Computed values

Compound & Case & Method & Remark & Mean bond distance of the stretching bonds [angstrom] \\
\hline
low-cristobalite SiO$_{2}$(101) (single-silanol coverage: 4.9 nm⁻²) & band of the Hf-O stretch of O bonded to Hf and Si (mixed with the O-Si stretch of SiH3 bonded to O; one mode per cell) at the reacting site after the step Hf-O-H* + SiH3(NiPr2) → Hf-O-SiH3* + HNiPr2 (earlier: HfCl4 binds at O-H and loses Cl as HCl, then H2O replaces the grafted group's Cl with OH, releasing HCl (three times)), lateral cell size 1.6 nm² & PBEsol & the product may have lower forms & 1.927 \\
otherwise H-terminated Si(001)-2×1 & band of the Si-C stretch of CH3 bonded to Si (mixed with the wag of SiH2 bonded to C and Ge; one mode per cell) at the reacting site after the step SiH3CH3(g) → SiH2CH3* + H* (at the two atoms of one dimer (bare Ge and bare Ge)), lateral cell size 2.4 nm² & rev-vdW-DF2 & the product may have lower forms & 1.882 \\